[DFT-r2SCAN] PdIrLa2(010) surface (space group Amm2), d_slab = 5.9 Å: electron work function = 3.1 eV
[DFT-PBEsol] CrGdO3(001) surface (space group Pnma), d_slab = 10.5 Å (remark: not the ground state): electron affinity χ = 3.4 eV
[DFT-HSE06] InPdBa (space group P-62m): DOS within ~0.2 eV of EF = 0.531 states/eV per atom
[SOGGA] Ir3Mn (space group I4/mmm), neutral V_Ir center (site 2 of 2), Mn-rich environment, 32 atoms per supercell (remark: doubtful: it includes the strain energy of another functional's geometry): formation energy E_f = 2.8 eV
[DFT-r2SCAN] InGa2Al4N7 (space group R3m), neutral Al vacancy (site 4 of 4), 42-atom cell, from the pure elements: formation energy E_f = 9.4 eV
[rVV10] BiIrS(100) surface (space group Pca2_1), d_slab = 6.1 Å (remark: doubtful: it includes the strain energy of another functional's geometry): surface energy γ = 1.0 J m⁻²
[DFT-PBEsol] GaMg2Ge (space group P2_1/m): θD from the mean sound velocity = 304.9 K
[DD-RSH-CAM] BeCsBr3 (space group C2/m), Se_Br center (5-fold site), sublattice concentration 1/24 (remark: doubtful): calculated widest gap in the density of states around EF = 3.927 eV